Computed values

When SrPd2Ge2 in I4/mmm (r2SCAN structure) is calculated with DFT-PBEsol, the resistivity–mean free path product for transport along a, constant-λ approximation is 10.8 ×10⁻¹⁶ Ω m², the product of bulk resistivity and electron mean free path for current along c, with constant mean free path is 12.0 ×10⁻¹⁶ Ω m² and the resistivity × mean free path (constant MFP, based on direction-averaged conductivity) is 11.1 ×10⁻¹⁶ Ω m².
We ran DFT-r2SCAN on AgAuCd2 in Fm-3m, no. 225 (r²SCAN geometry) (remark: the lattice has imaginary phonons at 295 K in one or more functionals) and found that its resistivity–mean free path product, constant-λ approximation is 9.63 ×10⁻¹⁶ Ω m².